Task: estimate the PBEsol result for the point defect Ge_Pt^0 (site 2 of 5) in Mg3Pt12Ge in #123 (32-atom cell, from the pure elements).
Answer: formation energy 0.55 eV

Q: What does HSE06 give for the (110) surface of Rh4PtAl5 in P4/mmm (8.3 Å film)?
A: The density of states within about 0.2 eV of the Fermi level is 0.284 states/eV per atom.